{"formula": "AgMnF3", "sg": "R-3", "case": "start: HSE06", "xc": "spin-polarised G0W0@HSE06 (with PBE+U's spin-orbit coupling added)", "HSE06+G0W0 band gap with spin-orbit coupling [eV]": 4.63, "CBM spin splitting (G0W0+SOC, HSE06 starting point) [eV]": 0.29}
{"formula": "CdFeF4", "sg": "C2/c", "case": "start: HSE06", "xc": "spin-polarised G0W0@HSE06 (with PBE+U's spin-orbit coupling added)", "HSE06+G0W0 band gap with spin-orbit coupling [eV]": 3.82, "CBM spin splitting (G0W0+SOC, HSE06 starting point) [eV]": 0.21, "offset of the lowest unoccupied d level above the conduction band edge from HSE06-based G₀W₀ including spin-orbit coupling [eV]": 2.60}
{"formula": "CdMnO2", "sg": "I-42d", "case": "start: HSE06", "xc": "spin-polarised G0W0@HSE06 (with PBE+U's spin-orbit coupling added)", "HSE06+G0W0 band gap with spin-orbit coupling [eV]": 1.58, "CBM spin splitting (G0W0+SOC, HSE06 starting point) [eV]": 0.00, "offset of the lowest unoccupied d level above the conduction band edge from HSE06-based G₀W₀ including spin-orbit coupling [eV]": 5.52}
{"formula": "AgNiF3", "sg": "P-31m", "case": "start: HSE06", "xc": "spin-polarised G0W0@HSE06 (with PBE+U's spin-orbit coupling added)", "HSE06+G0W0 band gap with spin-orbit coupling [eV]": 5.38, "CBM spin splitting (G0W0+SOC, HSE06 starting point) [eV]": 0.00, "offset of the lowest unoccupied d level above the conduction band edge from HSE06-based G₀W₀ including spin-orbit coupling [eV]": 2.19}
{"formula": "Li2Mn2O3", "sg": "I-4m2", "case": "start: HSE06", "xc": "spin-polarised G0W0@HSE06 (with PBE+U's spin-orbit coupling added)", "HSE06+G0W0 band gap with spin-orbit coupling [eV]": 3.80, "CBM spin splitting (G0W0+SOC, HSE06 starting point) [eV]": 0.00, "offset of the lowest unoccupied d level above the conduction band edge from HSE06-based G₀W₀ including spin-orbit coupling [eV]": 2.11}